Compound  Space group  Case  Functional  WF [eV]
CrAl3(112) surface  I4/mmm  NSP calculation  DFT (r2SCAN)  4.40